Calculated properties

Formula  Space group  Case  Method  Remark  μ_Fe in the PAW sphere at defect charge state q = +2 [Bohr magnetons]  μ_Fe in the PAW sphere at defect charge state q = +1 [Bohr magnetons]  μ_Fe in the PAW sphere at defect charge state q = -1 [Bohr magnetons]  μ_Fe in the PAW sphere at defect charge state q = -4 [Bohr magnetons]
cristobalite-like GeSe₂  I4̄2d  Feᵢ defect  r2SCAN+rVV10  a lower state may be missing; this charge state isn't settled  3.41  2.90  2.85  3.14